First-principles data

When MgAuIn (P-62m, hexagonal) is calculated with DFT (PBE), the magnetic moment is 0.0 μB/atom.